{"compound": "Si2Cl6 on H-terminated Si(111), all top-layer Si dangling bonds capped by H", "system": "coverage 0.87 per nm², intact", "method": "r2SCAN+rVV10", "shortest nonbonded Cl···H distance between adsorbate Cl and surface H [angstrom]": 2.96, "largest change in silicon-chlorine bond length on adsorption [angstrom]": 0.003, "largest-magnitude change in Si-Si bond length on adsorption (signed) [angstrom]": 0.000}